Q: What does SCAN+rVV10 give for Ca2ScCu4Ge3 (P-4m2)?
A: The volume is 17.5 Å³ per atom.

Task: estimate the TM result for Si6S5 (No. 12).
Answer: density of states within about 0.4 eV of the Fermi level 0.312 states/eV per atom

Task: estimate the PBEsol+DMFT result for orthorhombic perovskite strontium molybdate(IV) (No. 74) (+2.25% shear strain between [100] and [001]).
Answer: largest lasting moment of a d shell in the paramagnet 0.499 μB, largest instantaneous moment of a d shell 1.768 μB and mass enhancement of the quasiparticles 1.528

Task: estimate the GGA-PBEsol result for Sc4Li4Te7Se (No. 160).
Answer: density 4.831 g/cm³, mean distance to the nearest neighbour 2.862 Å, lattice constant a 8.083 Å, lattice constant c 21.50 Å and mean distance from the Li site to its 6 nearest neighbours 3.015 Å